DFT results

Calculations on BaLaScO4 in Cmcm with GGA-PBE yield a magnetization M of 0.0 μB per atom.
With GGA-PBE, we obtain for FeGaNiO₄ in Imma a maximum local magnetic moment of 3.41 Bohr magnetons, a saturation magnetization of 0.48 T and an energy of the lowest non-ferromagnetic order relative to the ferromagnetic state of -260 meV per magnetic atom.
Calculations on AsIrP in P2₁/c with r²SCAN yield a theoretical density of 10.03 g/cc, an energy relative to competing phases of -25 meV per atom and an atomisation energy per atom of 5.17 eV per atom.
Calculations on Ti5OsAs2 in I4/mcm with GGA-PBE yield a magnetization M of 0.0 μB per atom.